Simulation summary

| compound | system | functional | remark | core-level C 1s binding-energy shift (relative to C bonded to 3 H and N in gaseous HMe-amd, 1.45 Å from its heavy neighbour) [eV] |
|---|---|---|---|---|
| hydroxylated α-cristobalite SiO$_2$(101) (single silanols, 4.9 OH/nm²) | C atom (in C4H11N2, which has no bond to the surface; bonded to 3 H and N; one of 2 alike) of reacted N,N'-dimethylacetamidine (turned into C4H11N2 (with H from the slab, with no bond to the surface)), adsorbed at an areal density of 0.61/nm² | HSE06 ΔSCF on r2SCAN+rVV10 geometries | not checked against measurements; other products may be lower | 0.63 |